Computed values

Calculations on the Ni-Ga-Al compound Ni$_{2}$GaAl$_{2}$ in P3m1 with PBEsol yield an a of 3.996 angstrom, a c-axis length of 4.855 angstrom, a theoretical density of 5.964 g/cm3, an average nearest-neighbor distance ⟨d$_{NN}$⟩ of 2.413 angstrom and a shortest interatomic distance of 2.402 angstrom.

Calculations on Fe substituting for Rh in Zr2Rh in I4/mcm (1 in 8) with r2SCAN yield an a of 6.456 angstrom, a c-axis length of 5.703 angstrom, a mean distance between the dopant and its 10 nearest neighbours of 2.750 angstrom and an atomic volume change ΔΩ/Ω$_{0}$ of -0.266 %.

With PBEsol, we obtain for phosphorus at the arsenic position ($\mathrm{P_{As}}$) (next to 1 As, 2 Ni and 1 Pt) in nickel platinum arsenide (NiPtAs$_{4}$) in P2$_{1}$/c (site fraction 1/16) an a of 5.831 angstrom, a b-axis lattice constant of 5.836 angstrom, a c-axis length of 5.842 angstrom, a mean distance between the dopant and its 4 nearest neighbours of 2.367 angstrom and an atomic volume change ΔΩ/Ω$_{0}$ of -0.815 %.

Calculations on N substituting for O (site 5 of 6) in La3YO6 in Cm (8.33% N) with PBEsol yield an a of 13.57 angstrom, a b-axis lattice constant of 3.886 angstrom, a c-axis length of 6.618 angstrom, a mean distance between the dopant and its 4 nearest neighbours of 2.365 angstrom and an atomic volume change ΔΩ/Ω$_{0}$ of 0.712 %.

With r2SCAN, we obtain for Al substituting for Si (site 3 of 5) in Si5C in P-6m2 (1 in 30) an a of 3.567 angstrom, a c-axis length of 18.24 angstrom, a mean distance between the dopant and its 4 nearest neighbours of 2.355 angstrom and an atomic volume change ΔΩ/Ω$_{0}$ of 0.395 %.

Calculations on Mg2Zn3O5 in Cm with PBEsol yield an a of 10.67 angstrom, a b-axis lattice constant of 3.238 angstrom, a c-axis length of 7.896 angstrom and a β (conventional cell) of 119.7 °.

With rev-vdW-DF2, we obtain for arsenic at the selenium position ($\mathrm{As_{Se}}$) (next to 3 Mo) in WMoSe$_{2}$Te$_{2}$ in P3m1 (site fraction 1/8) an a of 3.428 angstrom, a c-axis length of 13.42 angstrom, a mean distance between the dopant and its 3 nearest neighbours of 2.536 angstrom and an atomic volume change ΔΩ/Ω$_{0}$ of -0.695 %.

Calculations on gallium at the indium position ($\mathrm{Ga_{In}}$) in molybdenum indium arsenide (Mo$_{6}$InAs) in Pm$\bar{3}$ (site fraction 1/4) with PBEsol yield an a of 4.964 angstrom, a mean distance between the dopant and its 12 nearest neighbours of 2.738 angstrom and an atomic volume change ΔΩ/Ω$_{0}$ of -1.139 %.

With LDA, we obtain for tungsten at the titanium position ($\mathrm{W_{Ti}}$) in titanium nitride (site fraction 1/16) an a of 4.183 angstrom, a mean distance between the dopant and its 6 nearest neighbours of 2.120 angstrom and an atomic volume change ΔΩ/Ω$_{0}$ of 0.500 %.

With PBE, we obtain for Hf3ZrO8 in I-42m an a of 5.087 angstrom and a c-axis length of 10.48 angstrom.

Calculations on Te substituting for Br in Cs2AgSbBr6 double perovskite in Fm-3m (1 in 18) with PBEsol (remark: doubtful: the cells may differ in a second way, such as a distortion that only some of them made, so their differences needn't come from the stated change) yield an a of 11.06 angstrom and an atomic volume change ΔΩ/Ω$_{0}$ of -0.361 %.

With PBEsol, we obtain for titanium orthosilicate in C2 an a of 5.593 angstrom, a b-axis lattice constant of 9.686 angstrom, a c-axis length of 9.082 angstrom and a β (conventional cell) of 90.00 °.

With r2SCAN, we obtain for TaMo2 in Fmmm an a of 3.196 angstrom, a b-axis lattice constant of 4.587 angstrom, a c-axis length of 13.42 angstrom, a theoretical density of 12.59 g/cm3, an average nearest-neighbor distance ⟨d$_{NN}$⟩ of 2.720 angstrom and a shortest interatomic distance of 2.691 angstrom.

With r2SCAN, we obtain for Zn4S3Se in Amm2 an a of 3.860 angstrom, a b-axis lattice constant of 7.721 angstrom and a c-axis length of 10.92 angstrom.

Calculations on tellurium at the iodine position ($\mathrm{Te_{I}}$) in Cs$_{2}$FI in P4/mbm (site fraction 1/8) with r2SCAN yield an a of 8.917 angstrom, a c-axis length of 4.181 angstrom, a mean distance between the dopant and its 14 nearest neighbours of 4.176 angstrom and an atomic volume change ΔΩ/Ω$_{0}$ of 0.478 %.

With r2SCAN, we obtain for aluminum at the silicon position ($\mathrm{Al_{Si}}$) in ZrSiC$_{2}$ in R3m (site fraction 1/7) an a of 3.331 angstrom, a c-axis length of 16.84 angstrom, a mean distance between the dopant and its 4 nearest neighbours of 2.116 angstrom and an atomic volume change ΔΩ/Ω$_{0}$ of 1.032 %.

With PBE+D3(BJ), we obtain for 3R-niobium disulfide in R3m an a of 3.299 angstrom, a c-axis length of 17.64 angstrom, a theoretical density of 4.703 g/cm3, an average nearest-neighbor distance ⟨d$_{NN}$⟩ of 2.465 angstrom and an average interlayer spacing of 5.881 angstrom. Experimentally, it has a = 3.33, c = 17.91 Å (rhombohedral) and a density of 4.4 g/cm³ (rhombohedral, 298 K).

Calculations on SnBiSbTe4 in R3m with rev-vdW-DF2 yield an a of 4.404 angstrom and a c-axis length of 41.70 angstrom.

Calculations on S substituting for N (site 2 of 8) in Ge5SiN8 in Pm (1 in 16) with PBEsol yield an a of 8.153 angstrom, a b-axis lattice constant of 3.095 angstrom, a c-axis length of 8.134 angstrom, a mean distance between the dopant and its 3 nearest neighbours of 2.239 angstrom and an atomic volume change ΔΩ/Ω$_{0}$ of 5.395 %.

With PBEsol, we obtain for ordered MgS$_{0.75}$Te$_{0.25}$ in P3m1 an a of 4.156 angstrom and a c-axis length of 13.31 angstrom.

Calculations on CdZn5 in P-6m2 with r2SCAN yield an a of 2.900 angstrom and a c-axis length of 12.84 angstrom.

With rev-vdW-DF2, we obtain for SnSb$_{2}$Te$_{4}$ in R$\bar{3}$m an a of 4.366 angstrom and a c-axis length of 41.53 angstrom. In experiments on it, a = 4.31, c = 41.7 Å (hR7, electron diffraction).

With PBE, we obtain for GeSi$_{2}$O$_{6}$ in C2 an a of 8.801 angstrom, a b-axis lattice constant of 5.000 angstrom, a c-axis length of 5.586 angstrom, a theoretical density of 3.037 g/cm3, an average nearest-neighbor distance ⟨d$_{NN}$⟩ of 1.656 angstrom and a mean bond length at the Ge site for 4-fold coordination of 1.768 angstrom.

With PBE, we obtain for phosphorus at the carbon position ($\mathrm{P_{C}}$) (site 5 of 5) in ordered Sn$_{0.4}$Si$_{0.6}$C in P3m1 (site fraction 1/15) an a of 3.344 angstrom, a c-axis length of 13.70 angstrom, a mean distance between the dopant and its 4 nearest neighbours of 2.262 angstrom and an atomic volume change ΔΩ/Ω$_{0}$ of 3.658 %.